First-principles data

formula, symmetry, theory, result
Cu3AsSe4, #25, DFT-PBEsol, V/N 21.2 Å³ per atom
Ga2Te5, #36, rev-vdW-DF2, formation enthalpy -0.21 eV/atom